DFT results

r2SCAN gives an orthorhombic Ni3Sb(0 0 1) slab (ISPIN = 1) an E_vac − E_F of 4.67 eV.

rev-vdW-DF2 gives Ca2Bi2Te5 in P-3m1 a cell volume per atom of 33.7 A^3/atom.

r2SCAN+rVV10 gives C2O2N2Br2 in P21/c a compression modulus of 10 GPa.

r2SCAN predicts that Li3LuBr6 in C2 has a formation energy per atom of -1.87 eV/atom.

PET-MAD corrected by r2SCAN, by classical dynamics at 300 K predicts that Ru2B3 in P63/mmc (temperature: 1600) has a linear thermal expansion coefficient at room temperature from molecular dynamics with a DFT-corrected potential of 7.2 ppm/°C.

r2SCAN gives a Gd8CoAl7O24(2 0 1) slab in P-1 a γ_surf of 1.59 J/m^2.

r2SCAN+rVV10 gives L12 scandium trialuminide a ρ of 3.08 g/cm³, an energy above the convex hull of competing phases of -86 meV/atom, a cohesive energy (E_coh) of 4.35 eV/atom and a total density of states (TDOS) at E_F of 0.30 per eV per atom. In the lab, ScAl3 (Pm-3m) shows a density of 3.032 g/cm³ (X-ray density).

r2SCAN gives Ta3MnFe8 in R3m a ρ of 10.94 g/cm³, an energy above the convex hull of competing phases of -6 meV/atom, a cohesive energy (E_coh) of 5.47 eV/atom and a total density of states (TDOS) at E_F of 0.57 per eV per atom.

r2SCAN gives Au2SnO3 in P212121 a DOS effective mass of electrons m_de of 2.56 m_0, a hole density-of-states effective mass of 2.37 m_0, a smallest splitting between the lowest and next conduction bands near the conduction band minimum of 0.00 eV, an electron effective mass in the lightest direction of 0.55 m_0, an electron effective mass in the heaviest direction of 5.32 m_0 and an absolute CBM offset between spin channels of 0.00 eV.

r2SCAN gives the (221) surface of L12 Fe3Ni in Pm-3m an E_vac − E_F of 4.40 eV.

HSE06 predicts that InAl3Te4 in P63mc has a hole Fermi surface complexity factor (HSE06) of 1.7, a smallest principal hole effective mass (HSE06) of 0.16 m_0, a HSE06-calculated hole mass m_h along the highest-mass direction of 0.95 m_0, a HSE06 minimum direct VB1–VB2 splitting near the VBM of 0.17 eV, an assured valence-band Fermi surface complexity factor N_v*K* from HSE06 of 1.7 and an assured DOS mass m_d* for holes from HSE06 of 0.50 m_0.

r2SCAN gives the (211) surface of Th2Al in I4/mcm an E_vac − E_F of 3.48 eV.